Task: estimate the DFT-PBE result for GeSi4 in Cm (-1% biaxial strain in the (100) plane).
Answer: longest Ge–neighbour distance in the first coordination sphere 2.427 Å and out-of-plane strain normal to (100) 0.512 %

Q: What does DFT-PBEsol give for Ge4Si6W5 in Cm (+2% biaxial strain parallel to (001))?
A: The longest Ge–neighbour distance in the first coordination sphere is 2.777 Å and the out-of-plane strain normal to (001) is -0.776 %.

Task: estimate the DFT-PBE result for Sn2GeSiO8 in Cmm2.
Answer: longest Ge–neighbour distance in the first coordination sphere 1.991 Å

Q: What does DFT-PBE give for CGeSi6 in Pm (-1.5% biaxial strain parallel to (001))?
A: The longest Ge–neighbour distance in the first coordination sphere is 2.078 Å and the out-of-plane strain normal to (001) is 0.860 %.

Task: estimate the DFT-PBE result for Ge4HfNb in F222 (-3% biaxial strain parallel to (001)).
Answer: longest Ge–neighbour distance in the first coordination sphere 3.391 Å and out-of-plane strain normal to (001) 1.597 %

Q: What does DFT-PBEsol give for perovskite GeMgO3 in Pnma (under uniaxial strain of -3% in the [001] direction)?
A: The longest Ge–neighbour distance in the first coordination sphere is 1.944 Å and the ⟨ε_⊥⟩ is 0.757 %.

Task: estimate the rev-vdW-DF2 result for Ge2SSe3Sn2 in Pm (under uniaxial strain of +1.2% in the [100] direction).
Answer: longest Ge–neighbour distance in the first coordination sphere 2.643 Å and ⟨ε_⊥⟩ -0.345 %

Q: What does DFT-PBEsol give for GeN4Si2 in P21/m (under uniaxial strain of -1% in the [010] direction)?
A: The longest Ge–neighbour distance in the first coordination sphere is 1.850 Å and the ⟨ε_⊥⟩ is 0.195 %.